Simulation summary

According to DD-PBE0 on HSE06 geometries, a magnesium monovacancy neighboring a gallium atom occupying a magnesium lattice site in B1 MgO (charge +2, spin 3/2, about C2v symmetry, nucleus: Mg with 6 O at 2.00 to 2.23 Å, 2.23 Å from the atom with the most spin, mean of 2 alike) has a ²⁵Mg nuclear quadrupole coupling constant of 6.55 MHz and a Voronoi atomic spin population ρ of 0.009 electrons.